DFT results

amorphous In-Ga-Zn-O (In:Ga:Zn = 1:2:1), Zn atom (bonded to 4 O; to 5 O without the defect; 1.99 Å from the defect) at an O vacancy with two H 2.2 and 4.7 Å away (charge +2; as one H on metal and a hydroxyl; the missing O was bonded to 2 In, 1 Ga and 1 Zn; the metals nearest to the vacant site are Zn at 2.0 Å, Ga at 2.1 Å, In at 2.5 Å, In at 2.9 Å and Ga at 3.2 Å) / LAK on r2SCAN geometries (remark: such values missed their lab check; a learned potential made the glass) / ⁶⁷Zn quadrupolar coupling constant C_Q: -14.6 MHz
single osmium atom on the (111) face of rhodium / DFT-PBEsol (remark: the same calculation in r2SCAN+rVV10 missed its lab check on metal adatoms; functionals disagree on its spin) / adsorption energy referenced to the isolated gas-phase atom (negative if bound): -6.233 eV